DFT results

At the r2SCAN+rVV10 level, Ce-doped tetragonal HfO₂ (P42/nmc) with 12.5% of the cation sites substituted (+2% biaxial strain relative to the polar phase's (111) plane, lowest-energy orientation for this phase, one Hf₂₈Ce₄O₆₄ SQS cell) (remark: this method missed its lab check; the tetragonal cell is distorted, and is tetragonal only on average) shows a ΔE relative to the polar Pca2_1 film of 27.0 meV per formula unit.
At the r2SCAN ΔSCF level, a Zn atom (with a share of the trapped electrons; neighbours O at 1.91, 2.03, 2.18 and 2.34 Å; nearest metal Zn at 2.44 Å; 2.59 Å from the defect) at interstitial H (charge -1; as a hydroxyl; nearest metals Zn at 2.6 Å, In at 2.6 Å, In at 2.9 Å, In at 2.9 Å and In at 3.0 Å) in a-InGaZnO (In:Ga:Zn = 2:1:2) (remark: not checked against measurements; a learned potential made the glass; it may ionize in a larger cell; metals trap two of the electrons, and in HSE06 such forms are almost never as stable as charge +1; without the cell's charged background, about 0.2 eV higher per unit of positive charge) shows a XPS chemical shift ΔE_b of the Zn 2p level relative to its mean in the defect-free film of -0.64 eV.
At the RPBE on r2SCAN geometries level, P on Ta's site in amorphous Ru37Ta37N26 (mean over sites) (remark: not checked against measurements; a learned potential made the glass; only 1 site gave a value; sites were chosen for an easy hop of the host's atom) shows a binding energy with an adjacent tantalum vacancy, positive when binding is favorable of -0.04 eV and a migration barrier into a neighboring Ta vacancy of 1.43 eV.
At the HISS level, a Si dangling bond (backed by three Si, a centre of the Pb family) near the interface of Si₀.₇₅Ge₀.₂₅(110)/SiO₂ interface with Si₀.₇₅Ge₀.₂₅ pseudomorphically strained to Si (0.9 Å into the Si0.75Ge0.25 from interface 1, total charge 0, reaction: Si-H + HF → Si-F + H2) (remark: one path at one site in one model; not checked against measurements) shows an E_rel of the initial state (ref. charge-neutral passivated site alone and free HF) of -0.12 eV, a relative energy of the transition structure (zero: neutral passivated defect alone + gaseous HF) of 1.71 eV, a product-state energy referenced to the isolated neutral passivated defect and gaseous HF of -0.72 eV and an E(separated products) − E(separated reactants) of -0.80 eV.
According to r2SCAN+rVV10 on rev-vdW-DF2 geometries, an ordered monolayer of the phosphonic acid C6H6F9O3P (R-PO(OH)2 → RPO3H* + ½ H2, R = 1H,1H,2H,2H-perfluorohexyl) on adsorbate-free Pt(111) surface (3.75 molecules/nm², 1 per cell) (remark: not checked against measurements) has an average reaction energy per adsorbate (uncoated surface and gas as reference, negative = favourable) of -1.54 eV and a φ (uncoated substrate) of 5.85 eV.
At the r2SCAN on HSE06 geometries level, the B–N complex (B_Si–N_O) in orthorhombic disilicon dinitride oxide [No. 36] (charge +1, spin 1/2, about C1 symmetry, nucleus: N with 1 N at 1.53 Å and 1 Si at 1.75 Å, part of the defect and with the most spin) shows an e²Qq/h (¹⁴N) of -6.25 MHz and a N↑ − N↓ in the atom's Voronoi cell of 0.834 electrons.
According to DFT (r2SCAN), In migration by the interstitial mechanism in wurtzite BeO [P63mc] (path: the lowest for long-range travel, charge +1) (remark: a rival form or path lies close; it may have changed its form; not checked against measurements) has a migration energy at +2% biaxial strain in the (001) plane of 2.263 eV.
At the DFT (r2SCAN) level, a Zn atom (bonded to 3 O and 1 H; to 4 O without the defect; 1.59 Å from the defect) at an O vacancy holding two H (charge 0; as two H on metals; the missing O was bonded to 4 Zn; nearest metals Zn at 1.6 Å, Zn at 2.1 Å, Zn at 2.1 Å, Zn at 2.7 Å and Zn at 3.5 Å) in amorphous GaZnO_x (Ga/Zn = 1/5) (remark: such values missed their lab check; a learned potential made the glass; includes a lasting rearrangement of the glass) shows an electric quadrupole interaction constant C_Q(⁶⁷Zn) of -21.1 MHz and an electric-field-gradient (EFG) asymmetry η of 0.05.
According to HSE06 on r2SCAN geometries, an O atom (bonded to 3 In and 1 Ga at 1.95 to 2.39 Å) in amorphous InGaO_x (In/Ga = 2/1) (no defects, quench #4) (remark: such values missed their lab check; a learned potential made the glass) has a C_Q (e²qQ/h) of ¹⁷O of 3.14 MHz.
At the rev-vdW-DF2 level, Ru(PF₃)₅* on NH-precovered Ru(0001), 5.7 NH nm⁻² (surface cell area 1.59 nm²) shows a total net Bader charge summed over the adsorbate atoms of -0.09 e, a change in surface work function after adsorption of 0.08 eV and an upper end of the adsorbate's harmonic vibrational spectrum of 905 cm⁻¹.
According to r2SCAN ΔSCF on r2SCAN+rVV10 geometries, an In atom (bonded to 3 C, and to O of the surface) of intact adsorbed InMe3 on β-Si3N4(0001) with 6.0 OH and 6.0 NH per nm² (coverage 0.67 per nm²) (remark: not checked against measurements; the surface is metastable, as it has a lower form) has an indium 3d5/2 core-electron binding energy relative to that of In bonded to 3 C in an isolated In(CH₃)₃ molecule of -0.99 eV, a ΔE_IS(In 3d5/2) relative to In bonded to 3 C in gaseous InMe3 of -0.02 eV and an In 3d5/2 final-state shift ΔE_fs, referenced to In bonded to 3 C in the free TMIn molecule of -0.97 eV.
At the PBEsol with a finer k-mesh on r2SCAN+rVV10 geometries level, a TaN(111)(Ta-terminated)/HfO₂(001)/TaN(111)(Ta-terminated) supercell in short circuit, with HfO₂ in the monoclinic P21/c phase (8 cation planes thick, clamped to the polar phase's lattice, twofold axis a along the polar phase's long axis, rock-salt TaN strained to fit the film, abrupt single-domain model) (remark: not checked against measurements; an electrode reconstructed in the reference capacitor) shows an E − E_polar for the same capacitor stack of -17 meV per formula unit.
At the PBEsol on HSE06 geometries level, an Y atom occupying a Zr lattice site in HZO [No. 7] (polar orthorhombic phase, Hf and Zr in alternate (001) planes, charge 0, spin 1/2, about C1 symmetry, nucleus: Hf with 7 O at 2.03 to 2.28 Å, 4.53 Å from the atom with the most spin) (remark: a lower, rearranged state exists; the isotropic part lacks core polarization) shows an isotropic component of the ¹⁷⁷Hf hyperfine tensor of 0.09 MHz and an axial part (A∥ − A_iso)/2 of the ¹⁷⁷Hf hyperfine tensor of 1.87 MHz.
At the DFT (r2SCAN) level, the Si–Si complex (Si_Zr–Si_Zr) in monoclinic zirconia (charge state 0) shows a QTAIM charge of a single Zr atom 4.0 Å away from the defect centre of 2.65 e, a QTAIM charge of a single O atom 4.5 Å away from the defect centre of -1.29 e, a QTAIM charge of a single O atom 4.9 Å away from the defect centre of -1.36 e and a QTAIM charge of a single Zr atom 5.4 Å away from the defect centre of 2.67 e.
According to harmonic transition-state theory on optB88-vdW//rev-vdW-DF2, the loss of one H atom from adsorbed H₂O to the Mo(110) surface, leaving OH* and H*, at a chlorine precoverage of 8.9 atoms per nm² (surface cell area 1.12 nm²) (remark: the same calculation in rev-vdW-DF2 missed its lab check on clean surfaces' barriers; the barrier may be too high, as the path starts above the reactants' lowest state; the layer rearranges into a higher form than its reference, and a lower one may exist) has a log₁₀ of the forward rate constant k_f (s⁻¹) at 200 °C of -0.3, a log₁₀ of the forward rate constant k_f (s⁻¹) at 300 °C of 1.4, a log₁₀ of the forward rate constant k_f (s⁻¹) at 400 °C of 2.7 and a log10 γ (reaction probability per gas-phase collision with the surface, no blocking by the layer, 300 °C) of -10.4.
At the PBEsol ΔSCF on r2SCAN+rVV10 geometries level, a C atom (in C4H10AlO; bonded to 3 H and C; one of 2 alike) of the adsorbed product of the step AlMe2(OiPr) → AlMe(OiPr)* + Me* on clean (100) surface of germanium with p(2×2) ordering of buckled dimers (adsorbed at an areal density of 0.78/nm²) (remark: its lab check passed, but had no case like this; the product may have lower forms) shows a C 1s core-level binding energy (CLBE, from the surface's pre-adsorption vacuum level, aligned to one measured peak) of 289.87 eV.